Computed values

a-InGaZnO₄ at a low density of 4.75 g/cm³, O atom (bonded to 2 In and 1 Ga; 3.21 Å from the defect) at an O vacancy (charge +2; the missing O was bonded to 2 In and 1 Ga; nearest metals Ga at 2.0 Å, In at 2.4 Å, Zn at 2.8 Å, Ga at 2.8 Å and In at 2.8 Å) | r2SCAN meta-GGA (remark: not checked against measurements; a learned potential made the glass; includes a lasting rearrangement of the glass; without the cell's charged background, about 0.2 eV higher per unit of positive charge; with the core hole its sign may differ) | initial-state O 1s binding-energy shift (relative to its element's mean in the defect-free film) 0.02 eV | initial-state O 1s binding-energy shift (relative to the same atom without the defect) 0.32 eV